{"compound": "Mg3ZnS4", "space_group": "P-43m", "method": "PBE0-1/3", "theoretical energy gap [eV]": 5.38}
{"compound": "Ca3SiO5", "space_group": "P-43m", "method": "BEEF-vdW", "effective mass of electrons [m_0]": 0.45}
{"compound": "SrRu2GeP", "space_group": "I4mm", "method": "WC", "DOS within ~0.2 eV of EF [states/eV per atom]": 0.463}
{"compound": "BaSnS2", "space_group": "P21/m, no. 11", "method": "PBEsol", "remark": "without LO-TO splitting", "highest-frequency Γ mode without LO–TO splitting [cm^-1]": 235}